Simulation summary

α-alumina, F incorporated on the O sublattice, charge 0, spin 1/2, about C2 symmetry, nucleus: Al with 6 O at 1.86 to 1.99 Å, 3.51 Å from the atom with the most spin, mean of 2 alike / r2SCAN on HSE06 geometries (remark: this charge is never the stable one) / ²⁷Al quadrupolar coupling constant: 1.97 MHz / Voronoi atomic spin population ρ: 0.004 electrons
2H-aluminum nitride, P incorporated on the Al sublattice, charge -3, spin 1/2, about C1 symmetry, nucleus: Al with 4 N at 1.86 to 1.92 Å and 1 P at 2.55 Å, 2.55 Å from the atom with the most spin / PBEsol on HSE06 geometries (remark: this charge is never the stable one) / ²⁷Al quadrupolar coupling constant: -3.86 MHz / Voronoi atomic spin population ρ: 0.018 electrons